Computed values

## FeCo3 (space group P4/mmm)
DFT-PBEsol results
intrinsic resistivity at 300 K: 3.5 μΩ cm

## Rh7Mg4As6 (space group Im-3m, no. 229)
DFT-r2SCAN results
intrinsic resistivity at 300 K: 62.0 μΩ cm

## rock-salt YSb (space group Fm-3m)
PBEsol + spin-orbit coupling results
intrinsic resistivity at 300 K: 20.0 μΩ cm

## PdAu2Zn2 (space group R-3m)
PBEsol + spin-orbit coupling results
intrinsic resistivity at 300 K: 8.7 μΩ cm

## cubic dititanium carbide
DFT-r2SCAN results
intrinsic resistivity at 300 K: 27.0 μΩ cm

## Ga2Rh3Mn (space group P-3m1, no. 164)
DFT-PBEsol results
intrinsic resistivity at 300 K: 9.9 μΩ cm

## PdUAs2 (space group P4/nmm, no. 129)
DFT-PBEsol results
intrinsic resistivity at 300 K: 37.0 μΩ cm

## Rh6Sn5B2 (space group P-62m)
PBEsol + spin-orbit coupling results
intrinsic resistivity at 300 K: 21.0 μΩ cm